Simulation summary

Q: What does B3LYP-D4/C-PCM with no outer waters give for [Ni(C3H4N2)2(OH)(H2O)3]+ in aqueous media (octahedral, triplet, ligand bound by 2 ring N, protonated at ring N ×2; ligand, in any protonation state: imidazole)?
A: The bond length r(O-H) at the H bearing the most positive charge is 0.971 Å, the zero-point energy (ZPE) is 609.9 kJ/mol and the nickel coordination number (CN) is 6.

Task: estimate the B3LYP-D4/C-PCM with no outer waters result for aqueous [HgBr(H2O)4]⁺ (distorted square pyramidal, singlet).
Answer: bond length r(O-H) at the H bearing the most positive charge 0.973 Å, zero-point energy (ZPE) 250.9 kJ/mol and mercury coordination number (CN) 5

Task: estimate the B3LYP-D4/C-PCM with no outer waters result for the [Rh(C2H8N2)(H2O)4]3+ cation in aqueous media (octahedral, singlet, ligand bound by 2 amine N; ligand, in any protonation state: ethylenediamine).
Answer: bond length r(O-H) at the H bearing the most positive charge 0.975 Å, zero-point energy (ZPE) 584.1 kJ/mol and rhodium coordination number (CN) 6

Task: estimate the B3LYP-D4/C-PCM with no outer waters result for [Ge(C2H3NO2)(OH)4]2- (solvent: water) (octahedral, singlet, ligand bound by 1 O on N and 1 carbonyl O; ligand, in any protonation state: acetohydroxamate).
Answer: bond length r(O-H) at the H bearing the most positive charge 0.967 Å, zero-point energy (ZPE) 284.3 kJ/mol and germanium coordination number (CN) 6